DFT results

Compound, Space group, System, Theory, Theoretical VBM–CBM gap [eV], experiment
MgTe, F-43m, -, WC, 2.34, "band gap 3.4 eV (zincblende, direct, low temperature)"
Hf1 N1 O2 Sc1, I212121, +1% biaxial strain in the (001) plane, sX-LDA, 3.14, -
C14H10N4O4, P-1, at 2 GPa, DD-r2SCANH, 5.97, -
AgC4N3, Ima2, -, LC-ωPBE, 9.99, -
Al3 Zr2, Fdd2, -3% biaxial strain in the (001) plane, HSE12s, 0.00, -
Al4 C5 Zr2, R-3m, +1% uniaxial strain along [1-100], DFT-LDA, 0.00, -
HfZrSi4C6, Cm, -, WC, 0.38, -
NbMoN2, P-6m2, -, DFT-LDA, 0.00, -
Fe4TiSi3, P4/mmm, -, sX-LDA, 0.63, -
Cu1 Pb1 Y1, P63/mmc, -, TASK, 0.00, -
Hf2 Sn1, I4/mmm, +1.5% biaxial strain in the (001) plane, HSE06 hybrid DFT, 0.00, -
Nb5 Ta2, I4/mmm, -2% biaxial strain in the (001) plane, r2SCAN meta-GGA, 0.00, -